Simulation summary

Crystal & System & Method & Remark & Result \\
\hline
clean Si(001)-2×1 with +1.5% in-plane biaxial strain & reaction SiH4(g) → SiH3* + H* (dissociative adsorption) at the two atoms of one dimer (bare Si and bare Si), 2.44 nm² supercell & transition-state theory on HSE06-D3(BJ)//r2SCAN+rVV10 & r2SCAN+rVV10 missed its lab check on barriers & lg(r/s⁻¹) per free surface site, gas → TS, 1 Torr, 400 °C 4.4; lg(r/s⁻¹) per free surface site, gas → TS, 1 Torr, 600 °C 4.1; lg(r/s⁻¹) per free surface site, gas → TS, 1 Torr, 800 °C 3.9; lg(r/s⁻¹) per free surface site, gas → TS, 1 Torr, 1000 °C 3.9; log10[k(400 °C)/s⁻¹], starting from the adsorbed state 10.5; log10[k(600 °C)/s⁻¹], starting from the adsorbed state 10.8 \\
amorphous SiO2 with 4.1 OH per nm² & etch step (*O)SiF3 + MeOH(g) → *OH + SiF3(OCH3)(g) (MeOH breaking the last Si-O back bond; once the site has reacted with 2 HF), at the Si that starts bonded to F at 1.56, F at 1.57, F at 1.57 and O at 1.60 Å, whose 1.60 Å bond breaks, 1.45 nm² cell & transition-state theory on HSE06-D3(BJ)//r2SCAN+rVV10 with a CCSD(T) cluster correction & r2SCAN+rVV10 missed its lab check on barriers; one patch of a glass that a learned potential made; one site of one small amorphous model; the surface is metastable, as it has a lower form & common logarithm of the rate in s⁻¹ per empty site for crossing the barrier from the gas at 1 Torr and 25 °C -10.1; common logarithm of the rate in s⁻¹ per empty site for crossing the barrier from the gas at 1 Torr and 250 °C -5.3; common logarithm of the rate in s⁻¹ per empty site for crossing the barrier from the gas at 1 Torr and 600 °C -2.6; log base 10 of the per-second reaction rate constant of the adsorbed species at 25 °C -7.1; log base 10 of the per-second reaction rate constant of the adsorbed species at 250 °C 1.8; log base 10 of the per-second reaction rate constant of the adsorbed species at 600 °C 6.6 \\